DFT results

hexagonal gallium mononitride, nitrogen-on-gallium antisite defect (N_Ga), charge +1, C3v symmetry, local vibrational mode: the 2nd highest of 5, mainly a stretch of N-N, degenerate, in a phonon gap by r2SCAN meta-GGA → fraction of the mode's kinetic energy on one N atom 1.51 Å from the defect N atom 0.33, KE(defect N)/KE(mode) 0.15, fraction of the mode's kinetic energy on one N atom 1.49 Å from the defect N atom 0.14, fraction of the mode's kinetic energy on one N atom 1.48 Å from the defect N atom 0.14
4H-SiC (space group P63mc), C on Si's site next to P on Si's site, 4H polytype, charge +1, C1 symmetry, local vibrational mode: the highest of 7, mostly of atoms other than the defect's C and P, in a phonon gap by r2SCAN meta-GGA → fraction of the mode's kinetic energy on one C atom 1.68 Å from the defect C (larger fraction of 2 such atoms) 0.17, modal kinetic energy fraction (one C at 1.67 Å from the defect C) 0.11, fractional contribution to the mode kinetic energy from the lesser contributor of 2 carbon atoms 1.68 Å from the defect's carbon 0.08, kinetic energy fraction of the mode localized on a C neighbor at 1.81 Å from the defect P 0.05, modal kinetic energy fraction (one C at 1.72 Å from the defect C) 0.04, kinetic energy fraction of the mode localized on a C neighbor at 1.84 Å from the defect P 0.04